Crystal; Case; Method; Remark; Minimum Si-Cu distance between adsorbate Si and surface Cu [angstrom]; Minimum H-Cu distance between adsorbate H and surface Cu [angstrom]; Largest Si-H bond length change upon adsorption [angstrom]; Largest Si-Cl bond length change upon adsorption [angstrom]
SiH3Cl adsorbed on bare Cu(111); coverage 1.14 per nm², intact; r2SCAN+rVV10; at best metastable, as a reacted form is lower in r2SCAN+rVV10; 2.31; 1.61; 0.220; 0.054